Relaxed structures from a DFT study of Sn on Zn's site near the interface of amorphous Al2O3 on amorphous InGaZn4O7

They can include metastable forms and reference structures, such as a clean host or a free molecule. Learned potentials proposed many of the starting structures, and made any amorphous part.

A periodic cell (Al52Ga11In11O155SnZn43, charge +2), relaxed in r2SCAN:
273
Lattice="11 0 0 0 11 0 0 0 25.5228" pbc="T T T"
O 2.13 0.312 0.014
Zn 3.557 4.432 -0.001
Al 3.58 1.333 0.06
O 8.429 7.66 0.133
Zn 10.357 7.856 0.096
Zn 0.521 1.355 0.155
O 5.557 3.976 0.158
Al 10.641 4.578 0.376
Zn 5.093 8.622 0.384
Ga 6.637 0.486 0.458
Zn 2.158 7.021 0.482
In 7.383 5.71 0.554
O 6.987 9.712 0.582
O 3.232 8.873 0.797
Zn 8.568 2.327 1.407
O 2.984 5.581 1.429
O 6.006 7.146 1.466
O 3.919 1.837 1.728
O 10.39 1.596 1.809
O 6.81 1.389 2.058
O 7.713 4.034 2.078
In 7.785 8.391 2.084
O 10.819 4.457 2.184
O 1.08 7.565 2.206
In 5.632 3.188 2.261
Zn 4.421 6.493 2.394
Zn 1.38 5.638 2.615
Zn 2.501 8.929 2.646
O 8.908 6.695 2.691
Zn 10.765 10.923 2.693
O 9.557 9.434 2.931
Ga 3.029 0.945 3.093
O 1.668 10.644 3.079
Zn 0.284 2.742 3.207
O 4.796 4.84 3.333
Zn 10.529 7.724 3.384
In 8.964 4.83 3.608
O 6.992 9.514 3.612
Zn 6.143 0.546 3.677
O 3.839 7.862 3.714
O 4.32 10.849 3.834
O 2.097 2.387 3.854
O 5.308 2.451 4.344
Zn 5.422 8.759 4.41
O 1.908 5.465 4.511
Ga 8.695 10.164 4.478
O 10.324 0.315 4.712
In 3.367 3.796 4.711
O 10.193 3.413 4.794
Zn 5.726 5.571 4.829
O 0.726 8.359 4.927
O 7.596 0.632 4.996
Zn 2.479 7.354 5.073
Zn 0.979 10.32 5.143
O 7.545 4.709 5.298
O 9.758 6.344 5.274
O 6.424 7.174 5.575
Zn 4.26 0.18 5.748
In 0.356 4.887 5.837
Zn 9.594 1.694 5.924
In 6.364 2.993 6.138
O 4.649 4.532 6.143
Ga 8.037 6.426 6.075
O 2.403 0.118 6.228
O 8.701 9.42 6.205
O 5.508 9.669 6.176
In 10.47 8.04 6.643
O 1.838 3.59 6.676
O 3.267 7.806 6.807
Sn 7.102 10.808 6.853
O 5.405 1.215 6.968
Zn 1.629 1.644 7.026
O 8.007 1.704 7.24
Zn 5.27 8.016 7.168
O 0.56 6.24 7.459
O 0.631 9.471 7.546
O 10.776 1.581 7.604
Zn 2.588 9.546 7.59
O 8.732 6.994 7.741
Zn 4.804 5.033 8.002
O 6.428 3.971 8.095
Zn 2.353 6.787 8.188
Ga 2.093 3.841 8.525
O 5.669 6.726 8.522
Zn 4.307 1.112 8.583
O 6.939 9.829 8.593
Zn 0.027 10.898 8.662
Zn 10.015 2.844 8.822
O 2.664 2.114 8.853
Zn 7.148 2.384 8.908
O 3.873 10.24 8.881
Zn 7.357 5.598 8.959
Zn 10.327 5.741 8.987
O 3.208 5.165 9.089
O 8.898 4.437 9.278
In 8.447 8.539 9.309
O 0.542 4.029 9.488
O 2.333 7.785 9.791
O 9.574 10.207 9.791
O 5.746 1.43 9.93
O 1.217 0.037 10.241
O 8.696 2.074 10.159
O 10.396 7.216 10.236
Zn 5.73 10.3 10.19
O 7.547 7.054 10.441
Zn 5.533 7.291 10.379
In 2.882 9.627 10.697
Ga 8.602 0.402 10.931
In 2.205 1.744 10.987
Ga 1.064 7.327 11.02
Ga 8.478 3.701 11.18
Zn 3.476 5.165 11.23
O 4.8 8.852 11.232
O 6.645 3.96 11.265
Ga 5.436 2.525 11.38
O 7.219 10.382 11.426
O 3.735 3.241 11.45
Zn 0.484 4.429 11.471
Zn 10.875 10.098 11.467
O 3.581 0.346 11.759
O 9.655 4.981 11.831
Zn 8.983 6.965 11.804
O 4.964 6.17 11.933
O 1.726 5.847 12.014
O 1.233 8.857 12.027
O 0.75 2.668 12.172
O 9.81 0.452 12.295
O 9.43 8.669 12.652
Zn 6.475 5.324 12.772
O 8.459 2.678 12.889
Zn 4.766 7.867 12.996
O 5.677 1.662 13.09
Zn 7.792 9.591 13.094
Ga 10.204 2.043 13.202
Al 4.181 0.549 13.385
O 8.013 6.251 13.602
Zn 0.035 8.608 13.697
Zn 9.684 5.319 13.821
O 3.029 7.563 13.865
Al 2.023 6.109 14.041
Ga 7.118 2.444 14.128
Zn 4.323 3.298 14.072
O 6.364 8.342 14.105
O 3.232 1.684 14.226
Zn 1.609 2.689 14.168
O 2.719 4.45 14.202
O 0.228 6.687 14.21
O 6.189 4.098 14.318
O 4.252 10.003 14.307
O 10.505 3.735 14.385
O 0.236 1.283 14.465
O 7.207 10.675 14.611
O 1.254 9.651 14.823
Al 2.876 8.95 14.935
Al 7.581 7.326 14.981
Al 5.796 9.784 15.263
Al 0.372 0.005 15.575
O 7.81 1.913 15.761
O 9.076 7.817 15.829
O 9.712 10.424 15.946
Al 8.137 0.204 15.984
O 4.337 5.705 15.991
O 1.817 6.031 15.972
Al 0.173 6.732 16.049
O 4.587 3.257 16.138
Al 10.748 3.769 16.113
Al 2.953 4.453 16.141
Al 5.892 4.796 16.059
O 1.49 3.263 16.248
O 6.816 6.388 16.226
O 5.318 0.169 16.547
O 10.1 5.419 16.569
O 3.198 8.438 16.58
O 6.405 8.918 16.694
O 7.39 4.166 16.977
Al 9.73 8.973 16.972
O 0.897 0.531 17.088
Al 4.828 1.796 17.1
O 0.339 8.213 17.06
O 9.843 2.861 17.25
Al 3.509 6.507 17.399
Al 1.601 2.006 17.535
Al 7.947 2.542 17.538
Al 8.543 5.38 17.537
O 7.731 0.05 17.726
Al 6.418 7.474 17.797
Al 1.932 8.671 17.822
O 3.274 1.55 17.926
O 3.054 4.742 17.92
Al 6.077 10.263 17.974
O 6.152 2.347 18.199
O 5.024 6.552 18.416
O 7.782 6.617 18.566
O 2.421 7.213 18.621
O 9.457 9.437 18.668
O 2.226 10.045 18.843
O 1.078 2.954 18.925
O 8.763 1.92 19.116
Al 10.184 3.081 19.11
O 9.167 4.59 19.089
O 5.95 8.833 19.064
Al 8.93 0.155 19.246
Al 3.319 0.368 19.246
O 5.078 0.149 19.315
Al 2.49 4.198 19.474
Al 5.73 3.099 19.721
O 3.925 3.108 20.086
O 6.444 4.695 20.057
O 1.116 5.306 20.071
Al 8.175 5.63 20.149
Al 5.173 5.93 20.061
O 0.715 8.42 20.138
Al 9.989 8.511 20.061
O 10.662 0.258 20.256
Al 2.002 6.976 20.328
Al 1.177 10.154 20.405
O 9.329 7 20.479
O 3.549 5.583 20.626
Al 5.002 8.655 20.554
O 7.739 10.794 20.561
Al 6.086 0.342 20.844
O 2.429 0.45 20.787
O 10.51 3.034 20.956
O 3.279 8.348 20.986
O 5.881 2.062 21.149
O 5.825 7.167 21.161
Al 0.552 4.368 21.423
Al 10.728 1.428 21.67
O 9.531 9.189 21.663
O 5.274 9.991 21.657
Al 4.214 2.617 21.823
O 2.168 3.752 22.04
O 8.368 5.544 22.029
O 1.802 6.653 22.145
Al 9.015 7.288 22.199
Al 8.37 10.461 22.233
O 0.943 10.075 22.347
O 9.225 1.097 22.529
Al 3.263 5.335 22.487
Al 2.329 0.32 22.579
O 3.936 1.146 22.78
O 4.674 4.066 22.792
Al 2.948 8.068 22.761
O 6.819 0.307 23.022
O 1.044 1.613 22.963
O 10.779 4.82 22.975
Al 5.94 7.224 23.03
O 7.598 7.957 22.959
O 4.186 6.822 23.143
Al 8.955 4.564 23.332
O 10.409 7.495 23.339
Al 10.594 9.341 23.329
O 7.543 3.366 23.377
Al 5.034 10.575 23.379
Al 7.891 1.649 23.539
O 3.228 9.845 23.501
Al 0.835 6.337 23.678
Al 1.637 3.266 23.778
Al 6.018 4.199 23.925
O 8.932 9.918 23.913
O 2.258 5.083 24.08
O 6.5 5.867 24.115
O 5.726 8.854 24.091
O 1.938 7.842 24.27
Al 7.627 8.878 24.525
O 3.016 2.742 24.784
Al 2.104 9.562 25.022
O 5.016 0.41 25.087
O 0.382 3.187 25.117
O 9.037 4.72 25.132
O 0.268 9.528 25.067
O 8.019 1.476 25.268
O 0.312 6.146 25.465

A periodic cell (Al52Ga11In11O155SnZn43), relaxed in r2SCAN:
273
Lattice="11 0 0 0 11 0 0 0 25.5228" pbc="T T T"
Al 3.603 1.333 0.028
Zn 3.551 4.387 0.034
O 5.5 3.882 0.146
O 8.544 7.718 0.139
Zn 0.535 1.323 0.171
Al 10.66 4.559 0.353
Zn 2.215 6.953 0.388
Zn 10.496 7.881 0.428
Zn 5.075 8.603 0.36
Ga 6.635 0.475 0.47
O 6.999 9.707 0.55
In 7.53 5.772 0.65
O 3.199 8.832 0.778
Zn 8.591 2.284 1.409
O 2.974 5.58 1.436
O 5.981 7.171 1.415
O 3.934 1.832 1.694
O 10.4 1.532 1.795
O 7.723 3.958 2.044
O 6.835 1.345 2.073
O 10.829 4.437 2.148
O 0.887 7.571 2.092
In 7.743 8.403 2.073
In 5.671 3.178 2.255
Zn 4.443 6.49 2.39
O 8.669 6.552 2.539
Zn 1.346 5.651 2.595
Zn 2.39 8.861 2.615
Zn 10.706 10.861 2.707
O 9.563 9.305 2.899
Ga 3.026 0.932 3.035
O 1.659 10.636 3.014
Zn 0.291 2.734 3.17
O 4.824 4.835 3.321
Zn 10.492 7.624 3.511
In 8.907 4.776 3.631
O 3.807 7.891 3.65
O 6.969 9.569 3.586
Zn 6.227 0.588 3.756
O 2.116 2.371 3.828
O 4.348 10.905 3.827
O 5.473 2.466 4.365
Zn 5.343 8.882 4.396
O 1.92 5.454 4.473
Ga 8.688 9.982 4.508
O 10.282 0.143 4.743
O 10.141 3.303 4.745
In 3.379 3.811 4.693
Zn 5.743 5.679 4.798
O 0.9 8.37 4.876
O 9.898 6.326 5.038
Zn 2.576 7.288 5.081
Zn 1.045 10.324 5.052
O 7.696 0.464 5.166
O 7.556 4.944 5.306
O 6.328 7.338 5.507
Zn 4.175 0.345 5.7
In 0.339 4.809 5.782
O 8.845 8.705 5.839
Zn 9.522 1.637 5.862
Ga 8.118 6.865 5.891
O 4.637 4.644 6.108
O 2.355 0.125 6.242
In 6.393 3.219 6.161
O 5.404 9.81 6.201
In 10.712 7.968 6.603
O 1.863 3.562 6.658
O 3.27 7.815 6.828
Sn 6.843 0.071 6.973
O 5.248 1.41 6.979
Zn 1.541 1.651 7.016
Zn 5.262 8.09 7.132
O 7.896 1.898 7.242
O 0.601 6.184 7.438
O 10.687 1.528 7.582
Zn 2.633 9.58 7.579
O 8.736 6.897 7.722
O 0.68 9.404 7.683
Zn 4.743 5.155 7.975
O 6.349 4.088 8.144
Zn 2.358 6.808 8.218
Ga 2.046 3.857 8.51
O 5.635 6.822 8.509
Zn 4.223 1.18 8.632
O 6.98 9.88 8.567
Zn 0.025 10.892 8.682
Zn 9.935 2.856 8.75
Zn 7.376 5.691 8.813
O 2.572 2.127 8.906
Zn 10.291 5.725 8.931
O 3.896 10.278 8.914
Zn 7.095 2.538 8.973
O 3.177 5.152 9.123
In 8.511 8.516 9.177
O 8.839 4.436 9.312
O 0.487 4.026 9.47
O 9.558 10.197 9.817
O 5.712 1.464 9.927
O 2.398 7.748 9.856
O 8.671 2.079 10.161
O 10.423 7.18 10.224
Zn 5.731 10.303 10.184
O 1.208 0.022 10.274
O 7.56 7.117 10.403
Zn 5.556 7.322 10.377
In 2.877 9.632 10.708
Ga 8.584 0.408 10.924
In 2.173 1.748 11.012
Ga 1.075 7.305 11.028
Ga 8.47 3.724 11.166
Zn 3.483 5.167 11.206
O 6.633 3.93 11.317
O 4.802 8.872 11.258
Ga 5.418 2.508 11.411
Zn 0.462 4.437 11.431
O 3.726 3.241 11.541
Zn 10.848 10.072 11.464
O 7.155 10.489 11.481
O 3.55 0.353 11.798
O 9.645 4.996 11.843
Zn 8.978 6.981 11.754
O 4.968 6.178 11.925
O 1.722 5.828 12.048
O 1.213 8.837 12.041
O 0.734 2.689 12.195
O 9.798 0.448 12.296
O 9.409 8.662 12.668
Zn 6.474 5.328 12.766
O 8.462 2.694 12.909
Zn 4.756 7.863 12.988
O 5.653 1.663 13.14
Zn 7.768 9.595 13.073
Ga 10.193 2.039 13.194
Al 4.154 0.552 13.419
O 8.003 6.253 13.609
Zn 0.025 8.602 13.696
Zn 9.679 5.33 13.81
O 3.028 7.556 13.879
Zn 4.31 3.293 14.04
Al 2.019 6.1 14.025
Ga 7.116 2.454 14.133
O 6.346 8.339 14.116
Zn 1.595 2.703 14.164
O 2.722 4.45 14.226
O 0.232 6.691 14.236
O 3.208 1.677 14.279
O 6.184 4.104 14.326
O 4.239 10.003 14.331
O 10.516 3.76 14.399
O 0.215 1.299 14.48
O 7.207 10.657 14.627
O 1.249 9.652 14.827
Al 2.869 8.944 14.942
Al 7.572 7.327 14.978
Al 5.789 9.776 15.269
Al 0.374 0.01 15.573
O 7.807 1.907 15.769
O 9.049 7.83 15.843
Al 8.136 0.199 15.986
O 4.346 5.705 16.004
O 1.834 6.027 15.993
O 9.718 10.43 15.956
O 4.589 3.255 16.14
Al 10.757 3.78 16.119
Al 2.967 4.443 16.144
Al 5.894 4.792 16.054
Al 0.196 6.723 16.064
O 6.822 6.384 16.236
O 1.494 3.265 16.261
O 5.317 0.168 16.559
O 10.109 5.43 16.593
O 3.191 8.437 16.588
O 6.369 8.91 16.707
O 7.394 4.165 16.972
Al 9.731 8.973 16.969
O 0.908 0.527 17.088
Al 4.83 1.794 17.098
O 0.338 8.211 17.064
O 9.85 2.865 17.247
Al 3.501 6.499 17.401
Al 1.611 2.002 17.535
Al 7.955 2.546 17.533
Al 8.537 5.388 17.533
O 7.733 0.028 17.726
Al 6.412 7.47 17.802
Al 1.929 8.669 17.831
O 3.281 1.544 17.936
O 3.067 4.729 17.93
Al 6.074 10.259 17.986
O 6.159 2.344 18.195
O 5.015 6.56 18.43
O 7.773 6.611 18.574
O 2.413 7.203 18.62
O 9.469 9.431 18.666
O 2.229 10.041 18.85
O 1.085 2.943 18.928
O 8.772 1.91 19.102
Al 10.188 3.078 19.104
O 9.158 4.579 19.083
O 5.966 8.828 19.079
Al 8.934 0.145 19.241
O 5.087 0.148 19.331
Al 3.327 0.36 19.259
Al 2.502 4.188 19.487
Al 5.732 3.089 19.718
O 6.443 4.685 20.046
O 3.931 3.091 20.098
O 1.118 5.298 20.06
Al 8.174 5.62 20.149
Al 5.177 5.921 20.07
O 0.722 8.414 20.138
Al 9.995 8.498 20.057
O 10.667 0.256 20.256
Al 2.007 6.962 20.329
Al 1.175 10.147 20.42
O 9.345 6.98 20.463
O 3.554 5.566 20.625
Al 5.021 8.635 20.565
O 7.747 10.796 20.551
O 2.433 0.431 20.795
Al 6.1 0.338 20.875
O 10.513 3.033 20.942
O 3.293 8.325 20.977
O 5.9 2.065 21.149
O 5.839 7.148 21.178
Al 0.552 4.368 21.418
O 9.516 9.179 21.638
Al 10.731 1.431 21.665
O 5.278 9.975 21.655
Al 4.245 2.617 21.841
O 2.167 3.756 22.034
O 8.357 5.541 22.017
O 1.815 6.632 22.137
Al 9.023 7.286 22.184
Al 8.398 10.471 22.221
O 0.938 10.063 22.361
O 9.221 1.119 22.512
Al 3.268 5.324 22.501
Al 2.333 0.312 22.588
O 3.949 1.136 22.77
O 4.695 4.073 22.799
Al 2.958 8.054 22.751
O 1.05 1.611 22.936
O 6.822 0.309 22.979
O 10.77 4.811 22.959
O 7.617 7.934 22.98
Al 5.96 7.205 23.067
O 4.197 6.812 23.151
Al 8.94 4.571 23.334
O 10.424 7.484 23.278
O 7.534 3.37 23.377
Al 10.605 9.3 23.374
Al 5.049 10.544 23.38
Al 7.883 1.653 23.532
O 3.241 9.828 23.484
Al 0.805 6.342 23.663
Al 1.631 3.259 23.769
O 8.953 9.935 23.889
Al 6.021 4.205 23.98
O 2.263 5.079 24.083
O 5.736 8.847 24.078
O 6.526 5.866 24.185
O 1.927 7.846 24.234
Al 7.689 8.869 24.536
O 3.011 2.728 24.75
Al 2.107 9.552 25.011
O 5.029 0.391 25.069
O 0.385 3.155 25.099
O 9.057 4.706 25.117
O 0.282 9.519 25.091
O 8.007 1.461 25.253
O 0.321 6.127 25.431
O 2.157 0.308 25.482

A periodic cell (Al52Ga11In11O155SnZn43, charge +1, net moment 1 μB), relaxed in r2SCAN:
273
Lattice="11 0 0 0 11 0 0 0 25.5228" pbc="T T T"
O 2.164 0.302 0.004
Al 3.607 1.332 0.041
Zn 3.56 4.388 0.03
O 8.542 7.713 0.148
Zn 0.537 1.318 0.16
O 5.514 3.893 0.157
Al 10.663 4.561 0.359
Zn 2.238 6.939 0.365
Zn 10.503 7.883 0.405
Zn 5.082 8.609 0.359
Ga 6.646 0.48 0.469
In 7.525 5.776 0.633
O 7.002 9.71 0.555
O 3.207 8.822 0.783
Zn 8.6 2.298 1.4
O 2.98 5.579 1.442
O 5.995 7.168 1.428
O 3.943 1.838 1.709
O 10.407 1.544 1.807
O 6.847 1.353 2.075
O 7.735 3.976 2.054
O 0.886 7.576 2.098
In 7.749 8.411 2.071
O 10.826 4.444 2.163
In 5.681 3.181 2.25
Zn 4.444 6.495 2.385
Zn 1.345 5.668 2.581
O 8.71 6.587 2.586
Zn 2.383 8.86 2.605
Zn 10.713 10.867 2.706
O 9.56 9.327 2.898
Ga 3.025 0.929 3.036
O 1.659 10.635 3.037
Zn 0.298 2.739 3.171
O 4.828 4.837 3.319
Zn 10.467 7.619 3.491
In 8.915 4.785 3.637
O 6.964 9.57 3.586
Zn 6.225 0.587 3.748
O 3.806 7.892 3.651
O 2.12 2.373 3.835
O 4.348 10.91 3.836
O 5.484 2.471 4.362
Zn 5.343 8.879 4.391
O 1.92 5.451 4.465
Ga 8.684 9.983 4.503
In 3.384 3.817 4.671
O 10.277 0.149 4.753
O 10.15 3.308 4.76
Zn 5.74 5.676 4.797
O 0.88 8.356 4.872
O 9.901 6.303 5.07
Zn 2.565 7.297 5.07
Zn 1.028 10.308 5.069
O 7.689 0.454 5.173
O 7.553 4.938 5.306
O 6.323 7.33 5.51
Zn 4.16 0.323 5.708
In 0.351 4.812 5.774
O 8.844 8.689 5.815
Zn 9.52 1.628 5.873
Ga 8.111 6.861 5.896
O 4.624 4.637 6.104
O 2.344 0.122 6.249
In 6.38 3.215 6.161
O 5.403 9.802 6.202
In 10.698 7.949 6.599
O 1.841 3.563 6.662
O 3.257 7.816 6.82
Sn 6.827 0.074 6.97
O 5.234 1.404 6.974
Zn 1.538 1.649 7.022
Zn 5.25 8.087 7.131
O 7.881 1.891 7.239
O 0.593 6.17 7.438
O 10.68 1.535 7.584
O 0.654 9.417 7.644
Zn 2.612 9.571 7.594
O 8.736 6.916 7.725
Zn 4.742 5.153 7.973
O 6.349 4.09 8.131
Zn 2.356 6.798 8.208
Ga 2.042 3.854 8.513
O 5.632 6.82 8.504
Zn 4.218 1.177 8.639
O 6.993 9.891 8.554
Zn 0.025 10.892 8.681
Zn 9.945 2.848 8.777
Zn 7.376 5.692 8.817
O 2.562 2.12 8.889
Zn 10.286 5.723 8.946
O 3.892 10.273 8.907
Zn 7.095 2.547 8.975
O 3.172 5.155 9.109
In 8.511 8.52 9.202
O 8.836 4.431 9.299
O 0.483 4.029 9.469
O 2.364 7.769 9.825
O 9.559 10.201 9.806
O 5.714 1.462 9.919
O 8.664 2.079 10.159
O 10.406 7.194 10.214
Zn 5.722 10.303 10.184
O 1.206 0.022 10.266
O 7.554 7.111 10.398
Zn 5.55 7.313 10.377
In 2.874 9.628 10.712
Ga 8.58 0.408 10.921
In 2.171 1.743 11.012
Ga 1.062 7.313 11.018
Ga 8.462 3.721 11.175
Zn 3.476 5.163 11.22
O 4.796 8.864 11.248
O 6.625 3.933 11.302
Ga 5.412 2.509 11.406
Zn 0.459 4.437 11.441
O 3.716 3.236 11.487
Zn 10.845 10.078 11.472
O 7.164 10.457 11.457
O 3.56 0.351 11.782
O 9.639 4.997 11.833
Zn 8.965 6.979 11.768
O 4.965 6.175 11.921
O 1.716 5.835 12.026
O 1.212 8.841 12.033
O 0.727 2.686 12.181
O 9.793 0.455 12.289
O 9.411 8.67 12.652
Zn 6.466 5.323 12.771
O 8.456 2.694 12.902
Zn 4.758 7.863 12.992
O 5.655 1.661 13.124
Zn 7.768 9.596 13.077
Ga 10.19 2.042 13.198
Al 4.159 0.548 13.409
O 8.002 6.255 13.599
Zn 0.02 8.603 13.697
Zn 9.675 5.325 13.812
O 3.024 7.556 13.869
Al 2.014 6.101 14.03
Ga 7.114 2.45 14.134
Zn 4.315 3.288 14.072
O 6.351 8.342 14.109
Zn 1.594 2.702 14.166
O 2.722 4.449 14.21
O 0.223 6.689 14.218
O 3.209 1.678 14.253
O 6.184 4.101 14.326
O 4.24 10.001 14.323
O 10.51 3.751 14.392
O 0.223 1.288 14.464
O 7.204 10.665 14.62
O 1.248 9.647 14.821
Al 2.868 8.941 14.94
Al 7.574 7.327 14.978
Al 5.79 9.78 15.269
Al 0.373 0.007 15.569
O 7.809 1.909 15.766
O 9.064 7.824 15.83
O 9.715 10.427 15.949
Al 8.136 0.2 15.985
O 4.339 5.705 16
O 1.816 6.022 15.974
O 4.588 3.254 16.143
Al 10.755 3.778 16.116
Al 2.955 4.452 16.143
Al 5.893 4.795 16.06
Al 0.179 6.728 16.052
O 6.816 6.387 16.23
O 1.493 3.263 16.253
O 5.318 0.167 16.556
O 10.103 5.425 16.582
O 3.192 8.432 16.585
O 6.387 8.913 16.703
O 7.393 4.166 16.974
Al 9.731 8.972 16.969
O 0.908 0.527 17.081
Al 4.832 1.794 17.105
O 0.338 8.21 17.061
O 9.849 2.864 17.246
Al 3.513 6.501 17.408
Al 1.61 2.001 17.532
Al 7.955 2.544 17.536
Al 8.544 5.38 17.538
O 7.734 0.035 17.726
Al 6.419 7.47 17.802
Al 1.93 8.666 17.83
O 3.28 1.545 17.935
O 3.061 4.735 17.925
Al 6.078 10.259 17.984
O 6.16 2.346 18.2
O 5.026 6.553 18.43
O 7.781 6.611 18.569
O 2.42 7.204 18.622
O 9.468 9.431 18.666
O 2.228 10.04 18.847
O 1.087 2.945 18.924
O 8.775 1.911 19.106
Al 10.192 3.076 19.107
O 9.165 4.579 19.087
O 5.963 8.827 19.075
Al 8.936 0.147 19.244
O 5.087 0.148 19.326
Al 3.326 0.359 19.256
Al 2.502 4.188 19.481
Al 5.735 3.093 19.723
O 3.933 3.098 20.098
O 6.449 4.688 20.053
O 1.124 5.296 20.066
Al 5.183 5.924 20.074
O 0.722 8.412 20.138
Al 9.995 8.499 20.058
Al 8.178 5.621 20.151
O 10.669 0.253 20.259
Al 2.01 6.962 20.331
Al 1.178 10.144 20.418
O 9.342 6.983 20.467
O 3.559 5.572 20.631
Al 5.021 8.641 20.566
O 7.747 10.797 20.555
O 2.434 0.434 20.794
Al 6.098 0.341 20.865
O 10.522 3.03 20.947
O 3.293 8.332 20.981
O 5.897 2.065 21.153
O 5.84 7.154 21.181
Al 0.56 4.364 21.422
O 9.52 9.18 21.645
Al 10.736 1.427 21.668
O 5.28 9.982 21.657
Al 4.24 2.62 21.841
O 2.174 3.753 22.046
O 8.365 5.539 22.024
O 1.817 6.633 22.142
Al 9.025 7.286 22.188
Al 8.398 10.471 22.224
O 0.945 10.06 22.361
O 9.225 1.116 22.517
Al 3.272 5.328 22.503
Al 2.338 0.312 22.585
O 3.949 1.141 22.778
O 4.696 4.073 22.807
Al 2.958 8.06 22.752
O 6.827 0.309 22.995
O 1.052 1.606 22.951
O 10.78 4.806 22.969
O 7.62 7.932 22.986
Al 5.96 7.21 23.066
O 4.197 6.818 23.159
Al 8.949 4.567 23.335
O 10.424 7.484 23.29
O 7.54 3.37 23.385
Al 10.608 9.303 23.369
Al 5.053 10.555 23.382
Al 7.889 1.653 23.534
O 3.243 9.836 23.496
Al 0.806 6.341 23.663
Al 1.634 3.258 23.776
O 8.957 9.934 23.895
Al 6.027 4.206 23.978
O 2.27 5.083 24.093
O 5.741 8.852 24.082
O 6.522 5.869 24.189
O 1.925 7.851 24.236
Al 7.689 8.87 24.535
O 3.01 2.726 24.767
Al 2.112 9.555 25.017
O 5.034 0.396 25.081
O 0.387 3.155 25.112
O 9.059 4.707 25.125
O 0.285 9.53 25.093
O 8.02 1.466 25.259
O 0.328 6.126 25.44
